Calculated properties

[r2SCAN+rVV10//rev-vdW-DF2] the reaction CH3NH2* → CH2NH2* + H* on Al/Cu-terminated η2-CuAl(001) (axes b < c < a) (remark: not checked against measurements): reaction energy for separately adsorbed reactants and products = 0.01 eV
[PBE0-D3(BJ) on r2SCAN+rVV10 geometries] a-SrTiO3, reaction Sr-O + HF → Sr-F + H-O of one molecule with one Sr-O bond, attack at Sr in 7-fold O coordination, breaking a typical 2.65 Å bond to O, which has 1 Ti and 3 Sr nearest neighbors and bond angles of 101°, 116° and 125° with that bond (remark: the same calculation in r2SCAN+rVV10 missed its lab check on reaction energies; a learned potential made the glass; other bonds change too; the search is unsure in glasses with a metal; the molecule falls apart with no barrier): ΔrE relative to the infinitely separated molecule and glass, negative if exoergic = -0.94 eV
[RPBE//r2SCAN+rVV10] bare Cu(111) facet, reaction Et* + H* → C2H6 (ligand's removal by adsorbed hydrogen; following C2H6 → Et* + H*), periodic surface cell, 0.88 nm² (remark: not checked against measurements): energy of reaction to the separated products = -1.57 eV, reaction energy to the adsorbed products, before desorption = -1.36 eV, energy cost of desorbing the gaseous product from the surface = -0.20 eV
[HSE06-D3(BJ)//r2SCAN+rVV10] clean GaN(10-10) but for one Si atom in the closest like top site not directly bonded to the site, reaction H* + H* → H2(g) (recombinative desorption) at two bonded surface atoms (Ga-H and N-H), periodic surface cell, 1.32 nm² (remark: not checked against measurements): energy of reaction to the separated products = 2.02 eV, reaction energy to the adsorbed products, before desorption = 1.82 eV, energy cost of desorbing the gaseous product from the surface = 0.20 eV
[RPBE//rev-vdW-DF2] dissociation of Ni(CH3N(CH2)CH2CH2N(CH3)CH3)* into Ni* and CH3N(CH2)CH2CH2N(CH3)CH3* on Al-terminated NiAl(100) (remark: this method puts whole depositions too far uphill): reaction energy for separately adsorbed reactants and products = 0.32 eV
[r2SCAN+rVV10//rev-vdW-DF2] reaction CpH* → (Cp)* + H* on Al/Cu-terminated θ-CuAl2(101) (remark: not checked against measurements): reaction energy for separately adsorbed reactants and products = -0.47 eV
[RPBE//rev-vdW-DF2] elementary step CO2* → CO* + O* at the Al/Ru-terminated (110) surface of RuAl (remark: not checked against measurements): reaction energy for separately adsorbed reactants and products = -1.61 eV
[r2SCAN+rVV10] a-Y2O3, reaction Y-O + H2 → Y-H + H-O of one molecule with one Y-O bond, for one 2.49 Å Y–O linkage taken as typical, its attacked Y having 5 bonds to O and its outgoing O bridging 4 Y at 102°, 114° and 115° to the linkage (remark: this method missed its lab check on reaction energies; a learned potential made the glass; other bonds change too; the search is unsure in glasses with a metal; the molecule falls apart with no barrier): ΔrE relative to the infinitely separated molecule and glass, negative if exoergic = 0.81 eV
[rev-vdW-DF2] decomposition of surface-bound BH3 to surface-bound BH2 and H on Mo(321) with 3.6 coadsorbed N(CH3)2 per nm², cell cross-section 1.11 nm^2 (remark: not checked against measurements; the layer rearranges into a higher form than its reference, and a lower one may exist): reaction energy for separately adsorbed reactants and products = -0.56 eV
[r2SCAN+rVV10//rev-vdW-DF2] cleavage of SiH3Cl* into SiH3* + Cl* on a NiSi2(111) slab terminated by Si and pre-covered by 1.7 PF3 per nm², cell cross-section 1.15 nm^2 (remark: not checked against measurements; an adsorbed state may be short-lived): reaction energy for separately adsorbed reactants and products = -1.18 eV
[HSE06-D3(BJ)//r2SCAN+rVV10 with a CCSD(T) cluster correction] Si(100)-(2×1), with one OH and one H on each dimer, and every OH on the same side of the row, reaction O-H* + O-SiH2(NEt2)* → (O)2SiH2* + HNEt2 (later ligand exchange; following O-H* + SiH2(NEt2)2 → O-SiH2(NEt2)* + HNEt2; the grafted Si is bonded to one O of the surface), 1.18 nm² cell (remark: not checked against measurements; may be largely strain): ΔE_rxn (to separated products) = 0.20 eV, reaction energy to the adsorbed products, before desorption = -0.19 eV, ΔE for desorption of the volatile product = 0.39 eV
[r2SCAN+rVV10//rev-vdW-DF2] CHCHC* dissociation into CHC* and CH* on Ir(100) (remark: not checked against measurements): reaction energy for separately adsorbed reactants and products = -0.90 eV
[r2SCAN+rVV10//rev-vdW-DF2] the reaction Hf(N(CH3)2)4(NH3)* → Hf(N(CH3)2)3(NH3)* + N(CH3)2* on Hf/N-terminated HfN(100) (remark: this method puts whole depositions too far uphill): reaction energy for separately adsorbed reactants and products = -0.47 eV
[r2SCAN+rVV10//rev-vdW-DF2] elementary step CH3OH* + O* ⟶ CH3O* + OH* on O-precovered Ru(0001) at 5.9 O per nm², cell cross-section 1.02 nm^2 (remark: not checked against measurements): reaction energy for separately adsorbed reactants and products = 0.33 eV
[r2SCAN+rVV10//rev-vdW-DF2] surface reaction BF3_ads → BF2_ads + F_ads on single-crystal Rh(100) (remark: not checked against measurements): reaction energy for separately adsorbed reactants and products = 0.36 eV
[rev-vdW-DF2] elementary step CH3C(CH)O* → CH3CCH* + O* at the Co/Si-terminated (110) surface of CoSi2 (remark: not checked against measurements): reaction energy for separately adsorbed reactants and products = -1.07 eV